First-principles data

[r²SCAN+rVV10] single N₂ molecule on suspended graphene with a one-ring hexavacancy whose 6 edge carbons are substituted by oxygen, at its physisorption site: distance of its centre of mass from the sheet's mid-plane = 2.22 Å, lateral distance of its centre of mass from the defect's centre = 0.14 Å, acute angle between the molecule's axis and the sheet's normal = 83 degrees, Bader charge of the molecule = 0.00 e, shortest distance from the molecule's N to the sheet's O = 3.15 Å, N-N bond length in the molecule = 1.099 Å